According to PBEsol, monoclinic Zr4Ni7PdSb4 [Pm, monoclinic] (middle pair) has a density of states within about 0.4 eV of the Fermi energy of 0.605 states/eV per atom and a pair binding energy (negative = bound) of -0.034 eV.
At the SevenNet-0 (machine-learned potential) level, rhombohedral PdGaO2 [R-3m, rhombohedral] shows an arithmetic mean of the Voigt and Reuss shear moduli of 61.85 GPa, a Hill Young's modulus EH of 165.5 GPa, a c11 of 236.1 GPa, a c12 of 112.0 GPa, a c13 of 106.5 GPa and a c33 of 470.2 GPa.
According to PET-MAD-S 1.6 (machine-learned potential), orthorhombic BaAg2InSn [Imm2, orthorhombic] has a formation energy from the elements of -0.41 eV atom⁻¹.
According to PBEsol, Ni substituting for Mg in MgAl2O4 [Cmcm] (1 in 6) has a ΔE_sub of 4.87 eV.